Computed values

HSE06 hybrid DFT gives RhLaF6 (R-3, rhombohedral) (on the lattice of YRhF6) a calculated smallest valence-to-conduction band gap at the same k-point of 4.604 eV. HSE06 hybrid DFT predicts that Ba4SeS2Te (Pmmm, orthorhombic) (+1.5% uniaxial strain along [001], other dimensions held) has a calculated smallest valence-to-conduction band gap at the same k-point of 2.673 eV. TASK predicts that Cu4Sc4O4SSe3 (P4mm, tetragonal) has a calculated smallest valence-to-conduction band gap at the same k-point of 1.994 eV. HSE12s gives ZnBeMgTe3 (P3m1, trigonal) a calculated smallest valence-to-conduction band gap at the same k-point of 2.895 eV and a hole conductivity effective mass (directional harmonic mean) of 0.316 m0.